Computed values

| compound | symmetry | case | functional | defect formation energy [eV] |
|---|---|---|---|---|
| HfV6Ga6 | Immm | neutral Ga-on-V antisite (site 1 of 2), 26-atom cell, from the pure elements | DFT-r2SCAN | -0.06 |